| compound | symmetry | system | functional | result |
|---|---|---|---|---|
| HfNb2Ti3C6 | C2/m, #12 | chlorine dopant on a carbon site (Cl(C)) (site 2 of 2), 1 of 18 replaced | PBEsol | mean density of states in a window of roughly ±0.4 eV centred on E_F 0.283 states/eV per atom |
| ScMnNi4 | F-43m, #216 | - | PBEsol | mean density of states in a window of roughly ±0.4 eV centred on E_F 0.865 states/eV per atom; near-E_F spin polarization -31.18 %; maximum spin magnetic moment on a single atom 3.800 μ_B |
| BaPtZn3 | I4mm, #107 | silver dopant on a zinc site (Ag(Zn)) (5-fold site), 1 of 15 replaced | HSE06 | mean density of states in a window of roughly ±0.4 eV centred on E_F 0.430 states/eV per atom |
| Zr4PN2 | Cmcm, #63 | - | PBEsol | mean density of states in a window of roughly ±0.4 eV centred on E_F 0.448 states/eV per atom |
| Nb4W3C3N4 | P3m1, #156 | - | PBEsol | mean density of states in a window of roughly ±0.4 eV centred on E_F 0.194 states/eV per atom; isotropic shear modulus μ (Hill approximation) 234.7 GPa; Young's modulus (Voigt–Reuss–Hill average) 577.2 GPa; elastic modulus C11 642.8 GPa; elastic modulus C12 221.6 GPa; elastic modulus C13 160.3 GPa |
| CaC2-type YC2 | - | sulfur dopant on a carbon site (S(C)), 6.25% S doping | HSE06 | mean density of states in a window of roughly ±0.4 eV centred on E_F 0.197 states/eV per atom |
| NiBiSe | P2_13, #198 | - | PBEsol | mean density of states in a window of roughly ±0.4 eV centred on E_F 0.495 states/eV per atom |
| TaRhCu4 | F-43m, #216 | - | HSE03 | mean density of states in a window of roughly ±0.4 eV centred on E_F 0.259 states/eV per atom |
| ScPd5Te | P4/mmm, #123 | selenium dopant on a tellurium site (Se(Te)), 1 of 4 replaced | HSEsol | mean density of states in a window of roughly ±0.4 eV centred on E_F 0.254 states/eV per atom |
| TiTa4 | R-3m, #166 | hafnium dopant on a titanium site (Hf(Ti)), 1 of 7 replaced | rev-vdW-DF2 | mean density of states in a window of roughly ±0.4 eV centred on E_F 1.498 states/eV per atom |
| VNi2Al | P4/mmm, #123 | copper dopant on a nickel site (Cu(Ni)), 1 of 16 replaced | HSE06 | mean density of states in a window of roughly ±0.4 eV centred on E_F 0.603 states/eV per atom |
| Zr5AlPb2 | C2/c, #15 | - | HSE06 | mean density of states in a window of roughly ±0.4 eV centred on E_F 0.699 states/eV per atom |